At the RPBE ΔSCF on r2SCAN+rVV10 geometries level, a surface Co atom (bonded to H and 9 Co, and to Si of the adsorbate; 0.1 Å above the adsorbate-free surface's top heavy atom; one of 3 alike) beside reacted SiH4 (split into SiH3 (on Co) and H (on Co)) on clean Co(0001) (areal coverage of 1.19 per square nanometer) (remark: its lab check passed, but had no case like this; other products may be lower; about the mean of a spin-split line) shows a Co 2p3/2 core-level shift with respect to the substrate line of 0.02 eV.
According to r2SCAN ΔSCF on r2SCAN+rVV10 geometries, a surface Co atom (bonded to 7 Si, and to N of the adsorbate; 0.6 Å below the adsorbate-free surface's top heavy atom) beside intact adsorbed Co(CO)3(NO) on bare CoSi2(111), ending in a Si-Co-Si trilayer (coverage 0.91 per nm²) (remark: its lab check passed, but had no case like this; at best metastable, as a reacted form is lower) has a Co 2p3/2 core-level shift with respect to the substrate line of 0.02 eV, an initial-state term of ΔE$_{B}$(Co 2p3/2) relative to the substrate line of 0.19 eV and a Co 2p3/2 core-level shift from the substrate line (final-state part only) of -0.17 eV.